Simulation summary

r²SCAN on r²SCAN+rVV10 geometries run on clean RuAl(110) slab, surface Ru atom (bonded to 6 Al and 4 Ru, and to C of the adsorbate; 0.1 Å above the adsorbate-free surface's top heavy atom) beside intact adsorbed CO, coverage 1.00 per nm² finished: Bader effective charge of ruthenium in the ground state = -1.50 e, final-state partial charge on Ru from Bader analysis, including the charge of the core hole = -1.44 e